First-principles data

The Zn_Ga–Zn_Ga center in InGaZnO₄ (P2/m) (Ga and Zn ordered in rows, charge 0, spin 1, about C2h symmetry, nucleus: Zn with 4 O at 1.93 to 2.01 Å, part of the defect, 2.01 Å from the atom with the most spin, mean of 2 alike) was studied in HSE06 (remark: the sign means little, as η is near 1), where its CQ(⁶⁷Zn) equals 15.2 MHz and its asymmetry of the EFG tensor equals 0.90. Within HSE06, Pt_Zn in wurtzite ZnO (P6₃mc) (charge +2, spin 1, about C3v symmetry, nucleus: Zn with 4 O at 1.92 to 2.07 Å, 3.04 Å from the atom with the most spin, mean of 3 alike) (remark: the ground state is unsure) is found to have a CQ(⁶⁷Zn) of 30.4 MHz, an asymmetry of the EFG tensor of 0.30, a spin density integrated over the atom's Voronoi cell of -0.001 electrons, a s contribution to the site's PAW-sphere spin magnetisation of -0.001 electrons, a p-orbital spin population in the atom's PAW sphere of -0.002 electrons and an integrated d spin density inside the atomic PAW sphere of 0.001 electrons. The Hᵢ–Zn_Si center in diamond cubic Si (Fd-3m) (charge 0, spin 1/2, about C1 symmetry, nucleus: Zn with 1 H at 1.75 Å and 3 Si at 2.33 to 2.39 Å, part of the defect, 2.39 Å from the atom with the most spin) was studied in r2SCAN on HSE06 geometries (remark: probably depends on the cell's size; the sign means little, as η is near 1), where its CQ(⁶⁷Zn) equals -36.6 MHz.